DFT results

| compound | symmetry | case | experiment | theory | remark | result |
|---|---|---|---|---|---|---|
| MgHf4N2Se | P-6m2, hexagonal | - | - | LAK | doubtful: it includes the strain energy of another functional's geometry | ΔE_f -1.09 eV/atom |
| alpha-quartz silica | P3221, trigonal | +4.5% [0001]/[11-20] shear strain | unstrained SiO2 (quartz, P3121): refractive index = 1.544 (optical frequencies); unstrained SiO2 (α-quartz, P3121): exciton binding energy = 0.6 eV (single crystal, approximate, absorption edge minus first exciton peak) | HSE06+BSE | - | ground-state direct-exciton binding energy 1.223 eV; real part of the complex refractive index at 589 nm with excitonic effects 1.595 |
| Bi8Te3 | R-3m | - | - | SCAN+rVV10 | - | volume per atom 34.1 Å³/atom |
| CoAg4 | Ibam, orthorhombic | +1.5% [100] uniaxial strain, lateral dimensions fixed | - | optB88-vdW | - | DOS near E_F (about ±0.2 eV) 0.730 states/eV per atom; spin polarization near the Fermi level -60.94 %; largest local spin magnetic moment μ_spin 1.562 μB |
| W2Hf2N3 | Imm2, orthorhombic | (010) in-plane biaxial strain of -1% | - | MACE-MPA-0 (machine-learned potential) | - | volume per atom 12.0 Å³/atom |
| Cd2BeTe3 | Cmc21, orthorhombic | cell parameters taken from BeHg2Te3 | - | DD-r2SCANH | - | calculated smallest direct gap 2.487 eV; median photon energy of the optical transitions 5.448 eV |
| W3Al2 | R-3m, rhombohedral | - | - | HSE06 | - | calculated bandgap energy 0.00 eV |
| In3MgCa3Sr | R3m, rhombohedral | R3m ordering, 50% unlike pairs | - | SevenNet-0 (machine-learned potential) | - | volume per atom 30.4 Å³/atom |
| UNaO4 | R-3m, rhombohedral | - | - | SevenNet-l3i5 (machine-learned potential) | without LO-TO splitting | top zone-centre optical mode 767 1/cm |
| Nb3VMoC5 | Cm | - | - | MS0 | - | calculated bandgap energy 0.00 eV |
| CdMnSrP | P4/nmm, tetragonal | - | - | PET-OMat-S (machine-learned potential) | - | volume per atom 22.6 Å³/atom |
| RhHf | P4/mmm, tetragonal | - | RhHf (phase not stated): formation enthalpy = -191.6 kJ/mol (calorimeter at 1400 K, high-temperature mixing calorimetry) | PBEsol | - | ΔE_f -0.83 eV/atom |
| CoRh3Ru4 | Pm, monoclinic | - | - | r2SCAN | - | net magnetic moment μ 0.31 μB per atom |
| CuCo5Ni2 | Cmmm, orthorhombic | cell parameters taken from Pt2Co5Cu | - | PBEsol | - | DOS near E_F (about ±0.2 eV) 1.250 states/eV per atom; spin polarization near the Fermi level -73.68 %; largest local spin magnetic moment μ_spin 1.760 μB; MAE (positive for easy axis) 0.037 meV/atom; magnetocrystalline anisotropy constant K (K > 0 for an easy axis) 0.506 MJ/m³; orbital magnetic moment of the most magnetic element 0.094 μB |
| TiAg2Se3 | Cmc21, orthorhombic | cell parameters taken from Ag2SnSe3 | - | PBEsol | - | calculated smallest direct gap 0.671 eV |
| ordered Bi2Se1.5Te1.5 | R-3m, rhombohedral | - | - | r2SCAN+D3(BJ) | - | calculated smallest direct gap 0.592 eV |
| Ti6MnCo | I4/mmm | at 4.5 GPa | - | PBEsol | - | DOS near E_F (about ±0.2 eV) 1.131 states/eV per atom |
| W2S2SeTe | - | isolated sheet | - | evGW0@r2SCAN | - | calculated smallest direct gap 2.435 eV |
| Cd4SeSTe2 | I-4, tetragonal | - | - | r2SCAN | - | length of lattice vector a 6.288 angstrom; c lattice constant 12.55 angstrom; mass density 5.462 g cm⁻³; nearest-neighbor distance averaged over all atoms 2.648 angstrom |
| Cs2MnCl4 | I4/mmm | - | - | HSE06 | not the ground state | net magnetic moment μ 0.71 μB per atom |
| AlV2 | I4/mmm, tetragonal | - | - | HSEsol | - | Debye temperature derived from elastic moduli 632.9 K |
| Pb4MgSSe4 | I4/m, tetragonal | under an applied pressure of 6 GPa | - | r2SCAN | - | directional harmonic mean hole mass ⟨1/m_h*⟩⁻¹ 0.184 m0 |
| CoIr4Ta3 | P4/mmm, tetragonal | - | - | SOGGA | - | DOS near E_F (about ±0.2 eV) 0.917 states/eV per atom; spin polarization near the Fermi level -10.66 %; largest local spin magnetic moment μ_spin 1.803 μB |
| Zr3Se2Te4 | P-3m1 | -2.25% biaxial strain in the (0001) plane | - | r2SCAN+rVV10 | - | volume per atom 28.1 Å³/atom |